Calculated properties

W on Ta's site in amorphous TaC (mean over sites) was studied in RPBE on r²SCAN geometries (remark: not checked against measurements; a learned potential made the glass), where its substitution energy (against bulk W and bulk Ta) equals 1.07 eV.

Ir(CO)⁻ formation by electron attachment to gas-phase IrF(CO) with loss of a neutral fluorine atom was studied in PBE0-D3(BJ)//ωB97X-D3(BJ) (remark: not checked against measurements; includes a large, rough spin-orbit shift), where its thermochemical threshold energy at 0 K equals 3.00 eV.

the gas-phase reaction InF3(SMe2) → InF3 + Me2S was studied in PBE0-D3(BJ) (remark: this method missed its lab check), where its bond dissociation enthalpy at 298 K equals 125.5 kJ/mol and its reaction entropy at 298 K and 1 bar equals 139 J/(mol K).

Within PBEsol on r²SCAN geometries, an Ir atom dissolved interstitially in amorphous Ni50Zr50 (initially placed in the largest voids and relaxed, averaged over sites) (remark: not checked against measurements; a learned potential made the glass) is found to have a solution energy (against bulk Ir) of -1.04 eV and a solution energy at the easiest hop's saddle (against bulk Ir) of -0.08 eV.

Within transition-state theory on HSE06-D3(BJ)//r²SCAN+rVV10, MoCl5 adsorbed on a full inhibitor layer of butyltrihydroxysilane (bound by Si(nBu)(OH)3 + H* → SiC4H11O2* + H2O; 2.8 per nm²) on a-SiO2 with a surface OH coverage of 4.1 per nm² (surface cell area 1.45 nm², p = 10 Pa) (remark: not checked against measurements; one patch of a glass that a learned potential made; the slab has a lower form; with estimated vibrations) is found to have a log10 of the equilibrium fractional coverage by the intact molecule, ignoring reactions (400 °C) of -4.9.

gaseous YEtCl2 (name: dichloro(ethyl)yttrium) was studied in ωB97M-V//ωB97X-D3(BJ), where its Y 5s share of the extra electron's orbital in the rearranged anion equals 43 %, its Y 4d share of the extra electron's orbital in the rearranged anion equals 29 %, its share of the extra electron's orbital in the rearranged anion that lies outside the free atoms' occupied shells equals 23 % and its root-mean-square radius of the extra electron's orbital in the rearranged anion equals 2.3 Å.

Sn-doped 3C-SiC (F-43m) with 6.25% of the Si sites substituted (3.0×10²¹ cm⁻³) (regularly spaced neutral dopants, constrained to the pristine r2SCAN cell, no SO coupling) was studied in r²SCAN (remark: not checked against measurements), where its band velocity relative to the undoped band's (corrected for the array's band folding, conduction band, at the level that one electron per dopant would reach) equals 0.99, its spectral weight kept by the unfolded band (conduction band, at the level that one electron per dopant would reach) equals 97 %, its share of the band on Sn (conduction band, at the level that one electron per dopant would reach) equals 7.7 % and its share of the band on the replaced atom before doping (conduction band, at the level that one electron per dopant would reach) equals 4.7 %.

Within HSE06 on r²SCAN geometries, an O atom (bonded to 1 Ga and 3 Zn; 2.92 Å from the defect) at an O vacancy holding two H (charge 0; as two H on metals; the missing O was bonded to 2 Ga and 1 Zn; nearest metals Ga at 1.8 Å, Zn at 2.0 Å, Zn at 2.5 Å, Zn at 2.6 Å and Zn at 3.5 Å) in Ga-Zn-O in the amorphous phase (Ga:Zn at. ratio 1:2) (remark: such values missed their lab check; a learned potential made the glass; includes a lasting rearrangement of the glass) is found to have a quadrupole coupling C_Q of ¹⁷O of -2.63 MHz.

interstitial B at the NiAl(110)/O-terminated α-quartz SiO2(0001) interface (solute coverage 1 atom per 1.74 nm², 15:8 coincidence cell, 30° rotation, SiO2 strained 2.9% and 0.8%) was studied in PBEsol (remark: the same calculation in r2SCAN missed its lab check; an idealized interface, with no sites tried inside the SiO2; the partner has distorted; the fracture surfaces are metastable; the conductor would break within itself first; the bare oxygen-rich face may have a lower form), where its Rice-Wang change in the work of separation per solute atom (negative if embrittling) (solute on the NiAl fracture surface) equals 0.04 eV.

Within PBE0-D3(BJ)//ωB97X-D3(BJ), the gas-phase dissociative ionization e⁻ + ZrCl3(OPh) → ZrCl3 + OPh⁺ + 2 e⁻ (remark: not checked against measurements) is found to have a thermochemical threshold energy at 0 K of 12.83 eV.

The reaction 1/2 Br2(g) → Br(surface) on initially bare Al(111), after adsorbing 1.2 Br per nm² (0.83 nm² cell) was studied in rev-vdW-DF2//r²SCAN+rVV10 (remark: r2SCAN+rVV10 missed its lab check), where its mean reaction energy (from zero up to this coverage) equals -1.81 eV.

Within scalar-relativistic LDA, a neutral Ga atom interacting with a neutral Hg atom in vacuum (lowest-lying state found, measured from the free-atom dissociation limit) (remark: not checked against measurements) is found to have an interaction energy (0.8 Å apart) of 520.9 eV, an interaction energy (0.9 Å apart) of 322.6 eV, an interaction energy (1 Å apart) of 204.1 eV, an interaction energy (1.1 Å apart) of 128.8 eV, an interaction energy (1.2 Å apart) of 81.66 eV and an interaction energy (1.3 Å apart) of 51.79 eV.

An In-on-Si substitution (In_Si) in ordered Ge0.25Si0.75 [P-4m2] (ordered alloy, host site 2g (neighbors: 2 × Si, 2 × Ge, ⟨d⟩ = 2.38 Å)) was studied in HSE06 (remark: may be too deep; this method missed its lab check), where its transition level above valence band (0/-1) equals 0.16 eV and its transition level below conduction band (0/-1) equals 0.76 eV.

the elementary step Ru(CH2CHCHCH2)* + O* → Ru(CH2CHCHCH)* + OH* on Ru(0001) was studied in r²SCAN+rVV10//rev-vdW-DF2 (remark: this method puts whole depositions too far uphill), where its reaction energy (each species adsorbed separately) equals 0.51 eV.

The reaction O(surface) + Br2(g) → 2 Br(surface) + 1/2 O2(g) on initially bare wurtzite ZnO(10-10), after replacing 4.5 O per nm² by 2 Br each (1.34 nm² cell) was studied in rev-vdW-DF2//r²SCAN+rVV10 (remark: not checked against measurements; a rebuilt layer, which a real surface needn't reach), where its mean reaction energy (from zero up to this coverage) equals -0.76 eV.

Within HSE06 on r²SCAN geometries, an O atom (bonded to 3 In and 1 Ga; 3.63 Å from the defect) at interstitial H (charge -1; as a hydroxyl; nearest metals Zn at 2.5 Å, In at 2.7 Å, In at 2.8 Å, Ga at 2.9 Å and Zn at 2.9 Å) in amorphous indium gallium zinc oxide with an atomic ratio of In:Ga:Zn = 2:2:1 (remark: such values missed their lab check; a learned potential made the glass; it may ionize in a larger cell; metals trap two of the electrons, and in HSE06 such forms are almost never as stable as charge +1; includes a lasting rearrangement of the glass) is found to have a quadrupole coupling C_Q of ¹⁷O of -3.04 MHz.

an interstitial Mo atom in a-SiC:H with 42% H (defect charge +1, E_F at mid-gap, mean over cells (lowest-energy site in each)) was studied in HSE06 on r²SCAN geometries (remark: not checked against measurements; the glass is a bond-switching model), where its solution energy (against a free Mo atom) equals -2.06 eV.

Within r²SCAN, interstitial N at the coincidence interface of C54 TiSi2(001) with Si-terminated 3C-SiC(111) (most stable site, one solute atom per 0.59 nm², matched at 3:7 surface cells, rotated by 10.7°, SiC strained by 1.6% and 1%, with a the shortest axis and c the longest) (remark: an idealized interface, with no sites tried inside the SiC) is found to have a shortest N-Si distance from the solute of 1.72 Å, a shortest N-Ti distance from the solute of 2.11 Å, a Bader charge of the N solute of -2.38 e and a Voronoi volume of the N solute of 10.1 Å³.

the gas-phase dissociation SbOBr3 → SbOBr2 + Br was studied in ωB97M-V//ωB97X-D3(BJ) (remark: not checked against measurements), where its bond dissociation energy at 0 K equals 2.02 eV.

Within r²SCAN+rVV10, an unsupported (001) nanosheet comprising 4 cationic layers of orthorhombic Pca21-HfO2 ([001] polar axis, fluorine replacing oxygen 2 for 1, 2 O replaced per 26 Å² on each face, face polarity from the unrelaxed cut) (remark: not checked against measurements; the film left that phase as it relaxed, and what it became depends on the search) is found to have a mean bond length in cation layer 1 (counted from the polarization's positive face) of 2.077 Å, a mean bond length in cation layer 2 (counted from the polarization's positive face) of 2.111 Å, a mean bond length in cation layer 3 (counted from the polarization's positive face) of 2.111 Å and a mean bond length in cation layer 4 (counted from the polarization's positive face) of 2.077 Å.

the gas-phase dissociative ionization e⁻ + TiHF2 → TiF2 + H⁺ + 2 e⁻ was studied in CCSD(T)//ωB97X-D3(BJ) (remark: not checked against measurements), where its thermochemical threshold energy at 0 K equals 16.46 eV.

Within CCSD(T)//ωB97X-D3(BJ), gaseous ZrEtCl (name: chloro(ethyl)zirconium) (remark: not checked against measurements; a ground state's spin is unsure; spin-contaminated) is found to have a vertical electron affinity of 0.84 eV.

Si–Si bond rupture in aqueous medium with OH⁻ as the etching species (silicon represented by the cluster SiH2(OH)–SiH3) (3 extra explicit H2O, [etchant] = 1 M, associative pathway) was studied in LC-ωPBE-D3(BJ)/SMD//B3LYP-D4 (remark: this method missed its lab check), where its Gibbs energy barrier at 25 °C (largest rise from the reactants or any minimum reached first) equals 51.5 kJ/mol and its log10 of the Eyring rate per bond in s⁻¹ (25 °C, 1 mol/L of etchant) equals 3.8.

Within r²SCAN-D4//ωB97X-D3(BJ), H⁻ formation from gaseous CH3CHF2 by electron-induced ion-pair dissociation, leaving CH3CF2⁺ (parent molecule: 1,1-difluoroethane) (remark: not checked against measurements) is found to have a thermochemical threshold energy at 0 K of 11.13 eV.

a free-standing (100) film of 6 cation layers cut from monoclinic (P21/c) ZrO2 (1×2 cell, bare) was studied in r²SCAN+rVV10 (remark: not checked against measurements; the k-mesh can miss a band edge), where its electron affinity (from the bulk band edge, mean of both faces) equals 3.64 eV.

Within HSE06 on r²SCAN geometries, a Zn atom (neighbours O at 1.95, 1.98, 2.04 and 2.10 Å; nearest metal Zn at 2.85 Å; 3.1 Å from the defect) at an O vacancy holding one H (charge 0; as H on metal; the missing O was bonded to 1 In and 2 Zn; nearest metals In at 1.6 Å, Zn at 2.2 Å, Zn at 2.4 Å, Zn at 3.1 Å and Ga at 3.4 Å) in amorphous indium gallium zinc oxide with an atomic ratio of In:Ga:Zn = 1:1:2 (remark: a learned potential made the glass; it may ionize in a larger cell; this form is never the stable one in HSE06) is found to have a net s spin on the atom (in its PAW sphere) of 0.001 electrons, a net p spin on the atom (in its PAW sphere) of 0.000 electrons and a net d spin on the atom (in its PAW sphere) of 0.000 electrons.

Within ωB97M-V//ωB97X-D3(BJ), the gas-phase dissociation Sb(OEt)2⁻ → Sb(OEt) + OEt⁻ (remark: not checked against measurements) is found to have a dissociation energy at 0 K of 2.52 eV.

Mo at an interstitial site (Mo_i) in cubic O3Y2 was studied in HSE06, where its distance from the Mo atom to its nearest neighbour, O (charge +6) equals 1.90 Å, its distance from the Mo atom to its nearest neighbour, O (charge +5) equals 1.87 Å, its distance from the Mo atom to its nearest neighbour, O (charge +4) equals 2.00 Å, its distance from the Mo atom to its nearest neighbour, O (charge +3) equals 2.12 Å, its distance from the Mo atom to its nearest neighbour, O (charge +2) equals 2.17 Å and its distance from the Mo atom to its nearest neighbour, O (charge +1) equals 2.25 Å.

Within LDA, Ruddlesden-Popper Sr5Ti4O13 ((001) film at 0% biaxial strain, space group Ccce, the ideal Ruddlesden-Popper cell's axes a ≤ b) (remark: not checked against measurements) is found to have a lattice constant a of 3.848 Å, a lattice constant b of 3.848 Å, a lattice constant c of 35.519 Å, a volume per formula unit of 262.95 Å³ and a mean bond angle at the anions that join octahedra of 174.7 degrees.

The ligand transfer F* + Si(CH3)4 → CH3* + SiF(CH3)3, which hands CH3 to a top Al atom (originally bonded to 6 F) on six-coordinate site of α-AlF3(01-12) (surface unit cell of 1.92 nm²) was studied in RPBE//r²SCAN+rVV10 (remark: r2SCAN+rVV10 missed its lab check on barriers; a lower path may exist), where its activation barrier (from the adsorbed state) equals 2.48 eV, its transition-state energy (relative to the separated reactants) equals 2.61 eV and its reverse barrier (from the adsorbed products) equals 0.90 eV.

Within CCSD(T)//ωB97X-D3(BJ), the gas-phase dissociation Ga(OH2) → Ga + H2O (remark: not checked against measurements) is found to have a bond dissociation energy at 0 K of 0.16 eV.

A C atom (in C2H8NSi; bonded to 3 H and N; one of 2 alike) of reacted SiH3(NMe2) (split into C2H8NSi (on Mo and O) and H (on Mo)) on Mo(110)-(2×1)-O (θ = 1/2, 3-fold hollow sites) (areal coverage of 0.89 per square nanometer) was studied in RPBE ΔSCF on r²SCAN+rVV10 geometries (remark: its lab check passed, but had no case like this; other products may be lower), where its core-level C 1s binding energy (from the Fermi level, calibrated to one measured line) equals 285.80 eV.